According to DFT (PBEsol), Ba<sub>4</sub>Hf<sub>2</sub>ZrTiS<sub>12</sub> (space group I4mm, No. 107) (remark: doubtful: the cell and its end members may not have kept one structure) has an enthalpy of mixing ΔH<sub>mix</sub> from the P4mm end members Ba<sub>2</sub>HfTiS<sub>6</sub> and Ba<sub>2</sub>HfZrS<sub>6</sub> of 4.314 meV/atom.